Computed values

dissociation of adsorbed HCOOH into adsorbed HCOO and H on Ru(0001)
functional: harmonic transition-state theory on optB88-vdW//rev-vdW-DF2
remark: the same calculation in rev-vdW-DF2 missed its lab check on barriers
200 °C forward rate constant, log10(k/s⁻¹): 11.6
300 °C forward rate constant, log10(k/s⁻¹): 11.9
400 °C forward rate constant, log10(k/s⁻¹): 12.1
common logarithm of the rate constant of the back reaction in s⁻¹ per site, at 300 °C and unit coverages: 2.5
log10 of the reaction probability per gas-surface collision at 300 °C: 0.0